DFT results

Formula  Symmetry  Functional  N(E) within ~0.4 eV of E_F [states/eV per atom]
Ta-Ir-Al compound TaIr5Al4  P4/mmm, no. 123  SCAN+rVV10  0.184